Simulation summary

Tl2VF4 (I4/mmm), (001)-plane biaxial strain: +0.8% | HSE06 | net magnetic moment: 0.43 μB/atom
SnZnSe2 (R3m) | LDA (remark: doubtful: the gap is so narrow that the bands may be inverted) | hole mass (harmonic mean over directions): 0.257 m_e
AuNiPd4 (P4/mmm) | PBEsol | elastic constant C13: 178.1 GPa | elastic constant C33: 238.6 GPa | elastic constant C44: 92.30 GPa | largest spin moment on one atom: 0.933 μB | Poisson's ratio (Hill average): 0.357 | longitudinal speed of sound in a polycrystal: 4.641 km/s
Cu2ZrCa (P4/mmm), same cell size and shape as CaZrIr2 | r2SCAN | density of states within about 0.2 eV of the Fermi level: 0.848 states/eV per atom | Drude plasma energy (mean over directions): 4.450 eV | Drude plasma energy (in the basal plane): 5.141 eV | resistivity times mean free path, ρλ (mean over directions): 10.22 10⁻¹⁶ Ω m² | resistivity times mean free path, ρλ (in the basal plane): 7.802 10⁻¹⁶ Ω m²
germanium disulfide (Cmc21) | r2SCAN+rVV10 | lattice constant a: 3.412 Å | lattice constant b: 5.907 Å | lattice constant c: 11.81 Å | density: 3.815 g/cm³ | mean distance to the nearest neighbour: 2.404 Å | mean distance from S to its 3 nearest neighbours: 2.405 Å; vs measured: GeS2 (phase not stated): density 2.942 g/cm³
TiTaGe (Fmmm) | HSE06 | formation energy: -0.55 eV/atom
Pt2B (P63/mmc), (0001)-plane biaxial strain: +2.25% | HISS+SOC (remark: doubtful) | energy relative to the unstrained cell: 13.26 meV/atom
Ga2LuN3 (Imm2) | SevenNet-0+D3(BJ) (machine-learned potential) | formation energy: -0.92 eV/atom
Al2NP (R3m) | LDA (remark: without LO-TO splitting) | highest zone-center phonon frequency: 655 cm-1
Cd2MgGe3As6 (C2) | r2SCAN+SOC | calculated band gap: 0.00 eV
Y2H2SeS3 (Pm), uniaxial strain ε = -1.5% along [010] | HSE06+D3(BJ) | calculated band gap: 2.66 eV
stannite-type ZnCu2SiTe4, (100)-plane biaxial strain: +1.2% | PET-OMat-S+D3(BJ) (machine-learned potential) | energy relative to the unstrained cell: 1.535 meV/atom | mean in-plane stress, positive in tension: 0.792 GPa
ordered CdSe0.75Te0.25 (Pmm2) | r2SCAN | formation energy: -0.70 eV/atom
Zr2CrN (R-3m) | LDA (remark: doubtful: it includes the strain energy of another functional's geometry) | formation energy: -0.58 eV/atom
GePb5C2 (Pmm2) | LAK | volume: 29.1 Å³/atom
Li2CsSb (R-3m) | PBEsol (remark: without LO-TO splitting) | highest zone-center phonon frequency: 386 cm-1
Al5P4As (Imm2) | PBEsol | lowest optical phonon at the zone centre (negative if imaginary): 86.81 cm⁻¹
AlGa4In2Sb7 (Imm2) | PBEsol | elastic Debye temperature: 235.2 K
Sr2RuZnO6 (C2/m) | PBEsol+SOC | density of states within about 0.2 eV of the Fermi level: 0.433 states/eV per atom | largest spin moment on one atom: 1.225 μB | largest orbital moment on one atom, in size: 0.065 μB
Hf2CN4 (P-3m1) | r2SCAN | volume: 12.2 Å³/atom
hcp argon (P63/mmc), at 4 GPa | rVV10 | calculated band gap: 8.92 eV; vs measured: Ar (fcc, Fm-3m) at ambient pressure: band gap 14.2 eV
Zn4NiAu (P4/mmm), on the lattice of Pt4NiAu | PBEsol+SOC | calculated band gap: 0.00 eV
HfBa6O8 (Fm-3m) | r2SCAN (remark: without LO-TO splitting) | highest zone-center phonon frequency: 555 cm-1
dihafnium nitride (P-3m1) | r2SCAN | volume: 15.5 Å³/atom